Calculated properties

r²SCAN run on sinoite (disilicon dinitride oxide), B–H defect pair (B_Si–H_i), ground-state structure at each charge state q (remark: not checked against measurements) finished: relaxation volume (charge 0) = -2.8 Å³, slope of the formation energy with tensile biaxial strain in the (001) plane (charge 0) = -36 meV/%, slope of the formation energy with tensile strain under uniaxial stress along [100] (charge 0) = -73 meV/%
r²SCAN run on antipolar Pbca-Hf0.5Zr0.5O2 with 6.25% of the host cations replaced by titanium, in-plane cell vectors of the polar phase's (111) plane scaled by +2% biaxial strain, own orientation of lowest energy, one special quasi-random Hf15Zr15Ti2O64 cell (remark: not checked against measurements) finished: shortest edge of the pseudocubic cell = 5.058 Å, middle edge of the pseudocubic cell = 5.106 Å, longest edge of the pseudocubic cell = 5.287 Å
r²SCAN+rVV10 run on B-substituted wurtzite GaN (8.33% cation-site substitution), (0001) film, -1% epitaxial strain, one Ga44B4N48 SQS supercell finished: mean Bader charge of Ga = 1.67 e, mean Bader charge of B = 2.21 e, mean Bader charge of N = -1.71 e
rev-vdW-DF2 run on MoF3(ad) → MoF2(ad) + F(ad) on β-Mo2N(001) (Mo/N-terminated) (remark: this method missed its lab check) finished: activation barrier from the adsorbed reactant = 0.50 eV
r²SCAN run on 3C-SiC (space group F-43m) doped with 3.0×10²¹ cm⁻³ Al occupying 6.25% of the C sites, neutral dopants in a periodic supercell, undoped r2SCAN lattice parameters, without SOC (remark: not checked against measurements; its carriers are neither clearly free nor bound; the valence band edge is ill-defined) finished: calculated mean energy of the second-lowest minority-spin impurity band in the gap (above the valence band edge) = 1.31 eV, calculated bottom of the second-lowest minority-spin impurity band in the gap (above the valence band edge) = 0.94 eV, calculated top of the second-lowest minority-spin impurity band in the gap (above the valence band edge) = 1.66 eV, filling of the second-lowest minority-spin impurity band in the gap = 55 %, share on Al of the second-lowest minority-spin impurity band in the gap = 20 %, share on Al's neighbors of the second-lowest minority-spin impurity band in the gap = 30 %
PBE0-D3(BJ)//ωB97X-D3(BJ) run on gas-phase dissociative ionization e⁻ + Hhfac → CF3CCHC(O)CF3 + OH⁺ + 2 e⁻, parent molecule: hexafluoroacetylacetone (enol) finished: thermochemical threshold energy at 0 K = 18.13 eV
r²SCAN+rVV10 run on hydroxylated α-Al2O3(0001) surface with 15.3 bridging OH groups per nm², Hf atom (bonded to 4 Cl, and to 3 O of the surface) of intact adsorbed HfCl4, 0.73 nm⁻² coverage finished: shortest bond length Hf-Cl = 2.43 Å, longest bond length Hf-Cl = 2.54 Å, shortest bond length Hf-O (to the surface) = 2.20 Å, longest bond length Hf-O (to the surface) = 2.33 Å, height above the adsorbate-free surface's top heavy atom = 1.7 Å
PBE0-D3(BJ)//ωB97X-D3(BJ) run on gas-phase dissociative ionization e⁻ + SnCl3(OPh) → SnCl3 + OPh⁺ + 2 e⁻ (remark: not checked against measurements) finished: thermochemical threshold energy at 0 K = 10.88 eV